Within LDA, Fe2AsBr (P-6m2) (NM calculation) is found to have a density of states within about 0.4 eV of the Fermi energy of 1.556 states/eV per atom.